DFT (PBEsol) predicts that a (10-10) slab of N<sub>3</sub>Sc<sub>2</sub>Zr (P-3m1) (11.0 Å thick) has an electron work function of 3.86 eV. HSE06 hybrid DFT gives Sn substituting for Si (site 1 of 2) in Nb3WSi2C6 (P3m1) (1 in 6) a D(E) averaged from about 0.4 eV below to about 0.4 eV above E<sub>F</sub> of 0.290 states/eV per atom. r2SCAN+rVV10 gives a Bi-on-Mn substitution (Bi<sub>Mn</sub>) (site 1 of 2) in Cs<sub>2</sub>Mn<sub>3</sub>Se<sub>4</sub> (Ibam) (1/12 substitution) (remark: not the ground state) a net spin magnetic moment per cell of 54 Bohr magnetons and a maximum local spin moment of 4.530 Bohr magnetons. HSE06 hybrid DFT predicts that a (1 1 0) slab of Al<sub>4</sub>Ir<sub>2</sub>NiPt (P4mm) (4.2 Å thick) has a D(E) averaged from about 0.2 eV below to about 0.2 eV above E<sub>F</sub> of 0.353 states/eV per atom. PET-OMat-S (machine-learned potential) predicts that a Zn-on-In substitution (Zn<sub>In</sub>) in thortveitite-type indium pyrosilicate (1/6 substitution) has a substitution energy of 2.06 eV. DFT-LDA predicts that a (1 0 0) slab of Fe<sub>3</sub>Ni<sub>2</sub>Pt (Cmmm) (5.4 Å thick) has a D(E) averaged from about 0.2 eV below to about 0.2 eV above E<sub>F</sub> of 1.026 states/eV per atom, a spin polarization around the Fermi energy of -54.57 % and a maximum local spin moment of 3.079 Bohr magnetons. PET-OMat-S (machine-learned potential) gives Er substituting for In (site 2 of 2) in In2Al4N5As (P3m1) (1 in 8) a substitution energy of -3.00 eV. HSE06+D3 gives a nanosheet of PSYZn (R-3m) (number of layers: 1) a calculated E<sub>g</sub>^dir of 2.029 eV and a m<sub>h</sub>* (harmonic average over directions) of 0.224 m₀.